First-principles data

We ran harmonic transition-state theory on optB88-vdW//rev-vdW-DF2 on SiICH3* dissociation into SiCH3* and I* on the Si-terminated C49-TiSi2(021) surface (a < c < b) (remark: the same calculation in rev-vdW-DF2 missed its lab check on barriers; only an estimate, as no saddle converged) and found that its log10 of the forward rate constant in s⁻¹ (200 °C) is 10.8, its log10 of the forward rate constant in s⁻¹ (300 °C) is 11.1, its log10 of the forward rate constant in s⁻¹ (400 °C) is 11.4 and its log10 of the backward rate constant in s⁻¹ (300 °C, per site at unit coverages) is 5.1.